r2SCAN+U gives Ni3Ti3Te2O16 (Cm, monoclinic) a bulk modulus B of 121 GPa.